Simulation summary

Calculations on the band of the antisymmetric Mo-C stretch of C bonded to three Mo, O and W (the 3rd highest in wavenumber of 3 such; one mode per cell) at the reacting site after the step W(CO)6 → W(CO)5* + CO* on bare Mo(110) surface (supercell cross-section 1.1 nm²) with rev-vdW-DF2 (remark: such values missed their lab check in r2SCAN+rVV10; the product may have lower forms) yield an ω_harm of 324 1/cm.
With rev-vdW-DF2, we obtain for the band of the Si-N stretch of NH2 bonded to Si (mixed with the motion of the slab's own bonds; the higher in wavenumber of 2 such; 2 modes per cell) at the reacting site before the step N-H* + N-Hf(NH2)3* → (N)2Hf(NH2)2* + NH3 (earlier: HfCl4 binds at N-H and loses Cl as HCl, then NH3 replaces the grafted group's Cl with NH2, releasing HCl (three times)) on NH2/NH-terminated β-Si3N4(0001) (6.0 NH2 nm⁻², 6.0 NH nm⁻²) (supercell cross-section 1.5 nm²) (remark: such values missed their lab check in r2SCAN+rVV10; less sure, as it couples to atoms that were held) a mean harmonic wavenumber weighted by IR intensity of 832 1/cm.